{"compound": "elementary step MoOF4* → MoOF3* + F* on CO-covered Mo(110) with 10.7 preadsorbed CO per nm²", "system": "slab area 1.12 × 10⁻¹⁴ cm² per cell", "method": "r2SCAN+rVV10//rev-vdW-DF2", "remark": "the same calculation in rev-vdW-DF2 missed its lab check on clean surfaces' barriers; any barrier to entering the layer is left out", "ETS − E(gas-phase reactant) [eV]": -1.07}
{"compound": "Pd2Si", "space_group": "P-62m", "system": "Al on Si's site, the lowest of the inequivalent sites, rich limits set by the pure elements or spontaneous vacancies, ignoring other compounds", "method": "PBEsol on r2SCAN geometries", "remark": "not checked against measurements", "solution energy of Al under Pd-rich conditions, relative to bulk Al [eV]": -2.51, "solution energy of Al under Si-rich conditions, relative to bulk Al [eV]": -0.22}
{"compound": "CH2N(CH2)CH2/Pt(111)", "method": "RPBE//rev-vdW-DF2", "remark": "the same calculation in rev-vdW-DF2 missed its lab check", "E_f [CH4(g)/NH3(g)/H2(g) reference] [eV]": 3.74}
{"compound": "the reaction CH3CCH3* → CH3CCH2* + H* on Al/Cu-terminated η2-CuAl(001) (axes b < c < a)", "method": "RPBE//rev-vdW-DF2", "remark": "not checked against measurements", "energy of reaction with all species adsorbed separately [eV]": 0.26}
{"compound": "low-density non-crystalline SiO2", "system": "reaction Si-O + H2 → Si-H + H-O of one molecule with one Si-O bond, product state for one 1.62 Å Si–O bond chosen for a low-energy transition state, attacked Si bonded to 4 O, leaving O bonded to 2 Si with a bond angle of 129°", "method": "r2SCAN+rVV10", "remark": "the glass is a bond-switching model", "q_Bader(attacked Si) [e]": 3.13, "Bader charge on the leaving O atom [e]": -1.47, "net Bader charge on the reacting molecule's attacking H [e]": -0.65, "partial charge (Bader) on the transferred H [e]": 0.65}
{"compound": "C-type Y2O3", "system": "Cu incorporated on the Y sublattice, Y sublattice position coordinated by 6 O atoms, mean separation 2.28 Å, total spin magnetization 2 μB (charge state +2), 1 μB (charge state +1)", "method": "HISS", "remark": "the same atoms are lower as another defect; such values missed their lab check", "vertical optical emission energy, conduction band to defect, charge +2 before capture [eV]": 4.08}
{"compound": "tetragonal SrTiO3", "space_group": "I4/mcm", "system": "Co on Ti's site, charge 0, spin 1/2, about C1 symmetry, nucleus: O with 1 Ti at 1.92 Å, 1 Co at 1.94 Å and 4 Sr at 2.67 to 2.78 Å, 1.94 Å from the atom with the most spin", "method": "DFT-HSE06", "remark": "some of the distortion may be the host's own", "principal component of A(¹⁷O) with the smallest absolute value [MHz]": -1.07, "principal component of A(¹⁷O) with the second-largest magnitude [MHz]": 4.15, "¹⁷O principal hyperfine coupling constant (largest in magnitude) [MHz]": -12.2, "A_iso^core(¹⁷O) [MHz]": 0.45}
{"compound": "HfSiO4", "space_group": "#141", "system": "pair made of Al incorporated on the Si sublattice and B incorporated on the Si sublattice, charge -1, spin 1/2, about Cs symmetry, nucleus: Hf with 8 O at 2.08 to 2.36 Å, 2.36 Å from the atom with the most spin", "method": "r2SCAN on HSE06 geometries", "atomic spin population (Voronoi partitioning) [electrons]": -0.010}
{"compound": "OH-terminated amorphous InGaZnO4 (6.9 OH nm⁻²)", "system": "loss peak (mostly the antisymmetric C-H stretch of CH3 bonded to C) in the infrared difference spectrum (after less before, reacting groups only, field normal to the surface, 20 cm-1 line width) of the step O-H* + O-SiH2(NEt2)* → (O)2SiH2* + HNEt2 (earlier: SiH2(NEt2)2 binds at O-H and loses NEt2 as HNEt2), computational cell 1.2 nm² in area", "method": "r2SCAN+rVV10", "remark": "not checked against measurements; one small patch, and a learned potential made the glass; the product may have lower forms", "decrease in IR intensity per cell (single-line equivalent, matched by peak height) [km/mol]": 36}
{"compound": "2H-AlN", "system": "pair made of B incorporated on the Al sublattice and Sc incorporated on the Al sublattice, charge +1, spin 1/2, about Cs symmetry, nucleus: Al with 4 N at 1.88 to 1.90 Å, 4.61 Å from the atom with the most spin, mean of 2 alike", "method": "DD-PBE0 on HSE06 geometries", "²⁷Al CQ [MHz]": -1.59, "atomic spin population (Voronoi partitioning) [electrons]": 0.004}
{"compound": "hydroxylated cubic bixbyite In2O3(111) (3.4 bridging OH/nm²)", "system": "surface In atom (bonded to 5 O, and to N of the adsorbate; 1.6 Å below the adsorbate-free surface's top heavy atom) beside the adsorbed product of the step O-H* + ZrCp(NMe2)3 → O-Zr(C5H5)(NMe2)2* + HNMe2, θ = 0.56 nm⁻²", "method": "PBEsol ΔSCF on r2SCAN+rVV10 geometries", "remark": "its lab check passed, but had no case like this; its calibration, in a metal, may not carry over; the product may have lower forms", "In 3d5/2 binding energy (referenced to the vacuum level of the adsorbate-free surface, calibrated to one measured line) [eV]": 448.35}
{"compound": "bare Ir(111)", "system": "ordered monolayer of the alcohol C18H38O (R-OH → RO* + ½ H2, R = octadecyl)", "method": "rev-vdW-DF2", "remark": "not checked against measurements; a thicker slab probably binds a little more strongly; a small difference, which magnifies errors", "incremental reaction energy per added molecule (3.93 → 4.49 nm⁻², negative if exothermic) [eV]": -0.9, "incremental reaction energy per added molecule (4.49 → 5.24 nm⁻², negative if exothermic) [eV]": -0.7}
{"compound": "homogeneous gas-phase protolytic reaction between Ta(NH2)F4 and NH3 producing Ta(NH2)2F3 and HF", "method": "CCSD(T)//ωB97X-D3(BJ)", "remark": "the same calculation in ωB97M-V missed its lab check on transition metals' reaction enthalpies", "enthalpy of reaction at 298 K [kJ/mol]": 68.4}
{"compound": "AlF3", "system": "recoiling Al atom, α-AlF3 structure, bonded to 6 F, 176-atom supercell at 0 K, recoil about 3° from [0001] and 52° from the nearest bond direction, passing 1.4 Å from the F atom 1.1 Å ahead", "method": "r2SCAN molecular dynamics", "remark": "not checked against measurements", "threshold displacement energy for any permanent damage [eV]": 8.69, "TDE for Frenkel pair production (PKA or any other atom) [eV]": 8.69}
{"compound": "surface-hydroxylated m-HfO2(-111) (2.3 OH_t and 2.3 OH_br per nm²)", "system": "W atom (in C10H24N3W; bonded to 3 N, and to 2 O of the surface) of the adsorbed product of the step O-H* + W(NtBu)2(NMe2)2 → O-W(NtBu)2(NMe2)* + HNMe2, θ = 0.76 nm⁻²", "method": "HSE06 ΔSCF on r2SCAN+rVV10 geometries", "remark": "its lab check passed, but had no case like this; its calibration, in a metal, may not carry over; the product may have lower forms; less sure for a transition metal in a compound", "W 4f7/2 binding energy (referenced to the vacuum level of the adsorbate-free surface, calibrated to one measured line) [eV]": 38.95}
{"compound": "Ag(111) (clean surface)", "system": "ordered monolayer of the phosphonic acid C18H39O3P (R-PO(OH)2 → RPO3* + H2, R = octadecyl), molecules packed at 4.63 per nm², 1 to a cell", "method": "r2SCAN+rVV10 on rev-vdW-DF2 geometries", "remark": "this kind of calculation missed its lab check; such changes were mostly too negative", "overlayer-induced change in work function ΔW [eV]": 0.69}
{"compound": "Ti(OiPr)4 adsorbed on a free monolayer of WS2", "system": "coverage 0.72 per nm², intact", "method": "r2SCAN+rVV10", "deformation energy of the surface [eV]": 0.00, "E(adsorbate in adsorbed geometry) − E(relaxed free adsorbate) [eV]": 0.07, "interaction energy (E_int) of the distorted fragments, adsorbate and surface [eV]": -1.03, "nonlocal dispersion component of E_ads [eV]": -0.80}
{"compound": "a bilayer of ZrSSe (S-Zr-Se from the bottom) on SnS2 in AbC AbC stacking", "system": "sites lettered from the bottom, anions in capitals, strained to a common lattice", "method": "rev-vdW-DF2", "remark": "not checked against measurements; sensitive to the choice of valence shells", "interlayer distance between facing atomic planes [Å]": 2.908}
{"compound": "ZB InP", "system": "Au incorporated on the In sublattice, charge -2, atom: In with 4 P at 2.52 to 2.58 Å, 4.1 Å from the defect", "method": "HSE06 ΔSCF on r2SCAN geometries", "remark": "such values missed their lab check, which had only other elements; one k-point can split like atoms by about 0.3 eV", "In 3d binding energy shift with respect to the pristine bulk [eV]": -0.62}
{"compound": "zinc-blende GaAs", "space_group": "#216", "system": "Ti interstitial, net charge +1, spin state S = 3/2, defect symmetry ~Td", "method": "DD-PBE0 on HSE06 geometries", "total spin population on the As atoms [electrons]": 0.64, "total spin population on the Ga atoms [electrons]": 0.41, "total spin population on the Ti atoms [electrons]": 1.96}
{"compound": "3C-GaP", "system": "Ir incorporated on the Ga sublattice, total magnetic moment 0 μB for q = +2 and 1 μB for q = +1", "method": "HISS", "remark": "this method missed its lab check", "charge-state transition level (+1/+2) referenced to the VBM [eV]": 0.24, "charge-state transition level (+1/+2) under the CBM [eV]": 2.30}
{"compound": "bilayer of GaSe-type Ga2SSe (S-Ga-Ga-Se from the bottom) on SnS2 in AbC CaaC stacking", "system": "registry given bottom first, anions in caps, strained to a shared lattice constant a", "method": "r2SCAN+rVV10", "remark": "not checked against measurements", "energy relative to AbC AbbA stacking [meV per unit cell]": 70.13, "interlayer distance between facing atomic planes [Å]": 3.804, "potential step ΔV (upper minus lower vacuum) [mV]": 230.8}
{"compound": "the reaction ScCp3* + H* → ScCp2* + CpH* on Al/Sc-terminated Al3Sc(111) precovered with 6.9 H per nm²", "system": "2.03 nm² cell", "method": "RPBE//rev-vdW-DF2", "remark": "the surface itself rearranges; the search may have missed a lower arrangement of the layer; a lower path, on which other bonds change too, may exist; only an estimate, as no saddle converged", "barrier height from the separately adsorbed reactants [eV]": 1.50}
{"compound": "a-InGaO (In:Ga = 1:1)", "system": "O atom (bonded to 1 In and 2 Ga; 3.36 Å from the defect) at interstitial H (charge +1; as a hydroxyl; nearest metals Ga at 2.5 Å, In at 2.6 Å, In at 2.9 Å, Ga at 3.1 Å and Ga at 3.2 Å)", "method": "HSE06 on r2SCAN geometries", "remark": "such values missed their lab check; a learned potential made the glass", "electric quadrupole coupling constant C_Q of the O-17 nucleus [MHz]": 4.60}
{"compound": "ordered Hf0.5Zr0.5O2", "space_group": "#7", "system": "pair made of Ga incorporated on the Hf sublattice and Y incorporated on the Hf sublattice, polar orthorhombic phase, Hf and Zr in alternate (001) planes, charge -1, spin 1/2, about C1 symmetry, nucleus: Hf with 7 O at 2.05 to 2.24 Å, 3.64 Å from the atom with the most spin", "method": "DD-PBE0 on HSE06 geometries", "remark": "a lower, rearranged state exists", "atomic spin population (Voronoi partitioning) [electrons]": -0.002}
{"compound": "amorphous In-Ga-Zn oxide (In:Ga:Zn = 1:3:6)", "system": "O atom (bonded to 1 Ga and 3 Zn; 3.45 Å from the defect) at interstitial H (charge -1; as a hydroxyl; nearest metals Zn at 2.6 Å, Zn at 2.7 Å, Zn at 2.9 Å, Ga at 3.0 Å and In at 3.2 Å)", "method": "LAK on r2SCAN geometries", "remark": "such values missed their lab check; a learned potential made the glass; it may ionize in a larger cell; metals trap two of the electrons, and in HSE06 such forms are almost never as stable as charge +1", "electric quadrupole coupling constant C_Q of the O-17 nucleus [MHz]": -1.84}
{"compound": "hybrid organosilica glass (SiCOH) with CH2 substituted for one in four bridging oxygens (simulation cell Si32C16O48H32)", "system": "reaction Si-C + H2S → Si-SH + H-C of one molecule with one Si-C bond, once the molecule has reacted with one 1.85 Å bond taken as typical, where the attacked silicon was bonded to 2 O and 2 C and the departing carbon to 2 H and 2 Si, making angles of 110°, 110° and 111° with the bond", "method": "r2SCAN+rVV10", "remark": "the glass is a bond-switching model", "q_Bader(attacked Si) [e]": 3.00, "Bader charge on the leaving C atom [e]": -0.74, "Bader charge of the molecule-derived S [e]": -0.66, "partial charge (Bader) on the transferred H [e]": 0.05}
{"compound": "amorphous In-Ga oxide (In:Ga = 3:1)", "system": "O atom (bonded to 1 In and 3 Ga; to 1 In and 2 Ga without the defect; 3.49 Å from the defect) at an O vacancy (charge +2; the missing O was bonded to 2 In and 2 Ga; nearest metals Ga at 2.3 Å, In at 2.3 Å, Ga at 2.4 Å, In at 2.6 Å and Ga at 3.4 Å)", "method": "HSE06 on r2SCAN geometries", "remark": "such values missed their lab check; a learned potential made the glass; includes a lasting rearrangement of the glass", "electric quadrupole coupling constant C_Q of the O-17 nucleus [MHz]": 3.54}
{"compound": "reaction Hf(NH3)CpCl2* → Hf(NH2)CpCl2* + H* on Hf/N-terminated HfN(100)", "method": "harmonic transition-state theory on r2SCAN+rVV10//rev-vdW-DF2", "remark": "the same calculation in rev-vdW-DF2 missed its lab check on barriers; the barrier may be too low, as DFT didn't follow the whole path", "log₁₀ of the forward rate constant kf (s⁻¹) at 200 °C": 7.7, "log₁₀ of the forward rate constant kf (s⁻¹) at 300 °C": 8.7, "log₁₀ of the forward rate constant kf (s⁻¹) at 400 °C": 9.3, "log10 of the reverse rate coefficient in s⁻¹ per surface site at 300 °C, for unit coverages of the reacting species": -10.8}
{"compound": "wurtzite GaN with Ca on 8.33% of the cation sites and Si on 8.33% of the cation sites", "system": "(0001) film at -2% biaxial strain, one quasi-random Ga40Ca4Si4N48 cell, lowest unconstrained path found for polarization reversal in 48 formula units", "method": "HSE06 on r2SCAN+rVV10 geometries", "computed VBM–CBM gap (at the transition state) [eV]": 2.95}
{"compound": "beta-Ga2O3", "space_group": "C2/m", "system": "S on O's site next to S on O's site, charge +2, on the O site with 3 Ga at 1.84 to 1.94 Å, atom: S with 1 S at 2.06 Å and 3 Ga at 2.27 to 2.60 Å, part of the defect", "method": "PBEsol ΔSCF on r2SCAN geometries", "remark": "such values missed their lab check, which had only other elements", "S 2p XPS chemical shift vs. S on the O site (q = 0) [eV]": 2.28}
{"compound": "bare NiSi (010) substrate (Pnma axes, b < a, c)", "system": "Ti atom (bonded to 4 I, and to 3 Si and 4 Ni of the surface) of intact adsorbed TiI4, θ = 0.89 nm⁻²", "method": "PBEsol ΔSCF on r2SCAN+rVV10 geometries", "remark": "its lab check passed, but had no case like this; the thin slab distorts; the surface is metastable, as it has a lower form; partly dissociated, with a bond stretched by over 18%; its calibration, in a metal, may not carry over; at best metastable, as a reacted form is lower; less sure for a transition metal in a compound", "Ti 2p3/2 binding energy (referenced to the Fermi level, calibrated to one measured line) [eV]": 454.45}